- Pd4SiP (Fddd), Ge substituting for Si, 1 in 4: LAK N(E) within ~0.4 eV of E$_{F}$ 0.523 states/eV per atom
- LaZrGe (I4/mmm): PBEsol N(E) within ~0.4 eV of E$_{F}$ 1.195 states/eV per atom